Q: What does LDA give for Cd5S4Se in R3m, No. 160?
A: The volume is 24.9 Å³/atom.

Task: estimate the PET-OMat-S (machine-learned potential) result for NiZrF6 (nickel zirconium fluoride) in Fm-3m, No. 225.
Answer: volume 16.5 Å³/atom

Task: estimate the PET-OMAD-S (machine-learned potential) result for Ge4Se3SnTe2 in R3m, No. 160.
Answer: lowest optical phonon at the zone centre (negative if imaginary) 39.10 cm⁻¹

Q: What does RPBE give for BaIn2P2 (barium indium phosphide) in P6_3/mmc, No. 194?
A: The bulk modulus is 43 GPa.